First-principles data

[GGA-PBEsol] NiAu2Zn [P4/mmm]: V/N = 14.4 A^3/atom
[EAM (force field)] Ta5W3 [Cmmm]: V/N = 17.1 A^3/atom
[PET-OMat-S (machine-learned potential)] Nb5Hf [C2/m], -1.5% uniaxial strain along [100]: V/N = 18.8 A^3/atom
[PET-OMat-S (machine-learned potential)] TaW2CN2 [No. 5], at 5 GPa: V/N = 10.5 A^3/atom